Computed values

| Formula | Space group | Case | Theory | Remark | Result |
|---|---|---|---|---|---|
| BeCd₆S₇ | R3 | - | GLLB-SC | - | directional harmonic mean hole mass ⟨1/m_h*⟩⁻¹ 0.440 m0 |
| Li₂Y₂SiS₆ | Cc | - | r2SCAN+SOC | doubtful | directional harmonic mean hole mass ⟨1/m_h*⟩⁻¹ 1.329 m0 |
| demicheleite-(Cl) (bismuth sulfochloride) | - | - | r2SCAN+D3(BJ) | - | directional harmonic mean hole mass ⟨1/m_h*⟩⁻¹ 0.783 m0 |
| InAl₃As₂P₂ | P3m1 | uniaxial ε_[11-20] = -1.5%, ε_⊥ = 0 | r2SCAN | - | directional harmonic mean hole mass ⟨1/m_h*⟩⁻¹ 0.359 m0; E_strain 2.310 meV atom⁻¹; uniaxial stress (+ tensile, − compressive) -2.156 GPa |